Simulation summary

formula, symmetry, system, theory, remark, result
Gd₆N (0001) surface, P3̄1m, -, DFT (r2SCAN), -, r2SCAN activation energy for H₂ dissociation from the gas phase 0.01 eV; r2SCAN energy of H₂ fragments coadsorbed on neighboring sites -2.03 eV; r2SCAN-calculated energy of nondissociative adsorption of H₂ -0.13 eV
Ru2CuAl3, P4/mmm, (001) surface, DFT (r2SCAN), "on the Cu side of (001), nearest to Cu", r2SCAN activation energy for H₂ dissociation from the gas phase 0.13 eV; dissociation barrier of adsorbed H₂ (r2SCAN) 0.30 eV; r2SCAN transition-state energy for H₂ dissociation 0.13 eV; r2SCAN energy of H₂ fragments coadsorbed on neighboring sites -0.97 eV
Fe₃ZnAlB₃ (010) surface, Cmcm, -, DFT (r2SCAN), "on (010), nearest to Zn", r2SCAN activation energy for H₂ dissociation from the gas phase 1.10 eV; r2SCAN transition-state energy for H₂ dissociation 1.10 eV; r2SCAN energy of H₂ fragments coadsorbed on neighboring sites 0.03 eV
rocksalt ScN (100) surface, -, -, DFT (r2SCAN), -, r2SCAN activation energy for H₂ dissociation from the gas phase 0.53 eV; dissociation barrier of adsorbed H₂ (r2SCAN) 0.60 eV; r2SCAN transition-state energy for H₂ dissociation 0.53 eV; r2SCAN-calculated energy of nondissociative adsorption of H₂ -0.07 eV; r2SCAN energy of H₂ fragments coadsorbed on neighboring sites 0.41 eV